DFT results

Cl at an interstitial site in AuAl2 (purple gold) [Fm-3m, #225] (a further low-energy defect structure, host Al shifted out of lattice positions, 2 Al and 2 Au around the Cl atom, which lies 1.67 Å from the closest ideal Al site) was studied in r²SCAN+rVV10 on rescaled r²SCAN geometries (remark: not checked against measurements), where its relative energy (above r2SCAN's most stable site, which has Cl next to 4 Al and 1 Au, host Au displaced off the lattice sites; without zero-point energy) equals 0.22 eV.
Within RPBE on rescaled r²SCAN geometries, O at an interstitial site in Ru2Al3 [I4/mmm, #139] (another low-energy site, O with 2 Al and 4 Ru neighbors, 1.54 Å from the nearest ideal Al lattice position) (remark: not checked against measurements) is found to have a relative energy (above r2SCAN's most stable site, which has O next to 3 Al and 1 Ru; without zero-point energy) of 0.32 eV.